DFT results

Crystal; Symmetry; Theory; Energy relative to the composition-weighted average of Zn2SeS and Cd2SeS in their Pmn21 forms [meV per atom]
ZnCd3Se2S2; Pm, #6; Stillinger-Weber (force field); 15.49